DFT results

CoSi2, open step along [11-2] on the (111) surface, fluorite structure, unreconstructed, terrace ending in a whole Si-Co-Si layer, one layer high, from the vicinal (597) surface with terraces 13.2 Å wide, third lowest-energy edge termination in PBEsol at midway chemical potentials, whose least coordinated atom is Co with 4 neighbours, with 1 fewer Si atom per period than the crystal and its terraces would have by r2SCAN+rVV10 on rescaled PBEsol geometries (remark: this method missed its lab check) → step formation energy per period at chemical potentials midway between the elemental limits 2244 meV, E_step per unit length (μ midway between the pure-element limits) 345.2 meV/Å, step formation energy per period in the Co-rich limit (μ_Co of pure Co) 1920 meV, step formation energy per period in the Si-rich limit (μ_Si of pure Si) 2568 meV